First-principles data

According to r2SCAN meta-GGA, CaNiAsN (P4/nmm, tetragonal) has a phonon-limited basal-plane resistivity at 300 K of 29.58 μΩ·cm, a phonon-limited electrical resistivity ρc at 300 K of 147.5 μΩ·cm, an electron-phonon coupling strength λ of 0.358 and a 300 K electron mean free path of 4.860 nm.
According to r2SCAN meta-GGA, LaNiAl3 (I4mm) has a phonon-limited basal-plane resistivity at 300 K of 21.37 μΩ·cm, a phonon-limited electrical resistivity ρc at 300 K of 27.75 μΩ·cm, an electron-phonon coupling strength λ of 0.418 and a 300 K electron mean free path of 6.544 nm.
At the DFT (PBEsol) level, HfTiMo2 (P4/mmm) (remark: doubtful) shows a phonon-limited basal-plane resistivity at 300 K of 43.05 μΩ·cm, a phonon-limited electrical resistivity ρc at 300 K of 45.11 μΩ·cm, an electron-phonon coupling strength λ of 2.157 and a 300 K electron mean free path of 1.214 nm.
According to DFT (PBEsol), NbCoSi (P-62m) (remark: doubtful) has a phonon-limited basal-plane resistivity at 300 K of 217.6 μΩ·cm, a phonon-limited electrical resistivity ρc at 300 K of 87.30 μΩ·cm, an electron-phonon coupling strength λ of 0.380 and a 300 K electron mean free path of 1.939 nm.
At the r2SCAN meta-GGA level, Ti2C (R-3m) shows a phonon-limited basal-plane resistivity at 300 K of 24.66 μΩ·cm, a phonon-limited electrical resistivity ρc at 300 K of 50.33 μΩ·cm, an electron-phonon coupling strength λ of 0.403 and a 300 K electron mean free path of 4.637 nm.